Formula, Space group, Case, Functional, Remark, Result
BaAuIn2Ge, I4mm, cell parameters taken from BaAuAl2Ge, r2SCAN, -, theoretical bandgap 0.00 eV
L12-ordered Cu3Ag, -, -, OFR2, doubtful, Fermi velocity averaged over the Fermi surface 8.520 10⁵ m/s